Compound	Symmetry	Method	Plasma frequency [eV]	√⟨v_F²⟩ [×10⁵ m/s]	λ × ρ0 [×10⁻¹⁶ Ω m²]	Minimum plasma frequency [eV]	Drude plasma energy (maximum over directions) [eV]	ρ0λ along the best axis [×10⁻¹⁶ Ω m²]
Sr12Zn5In	Immm	DFT-r2SCAN	1.81	2.75	44.8	1.66	2.02	35.7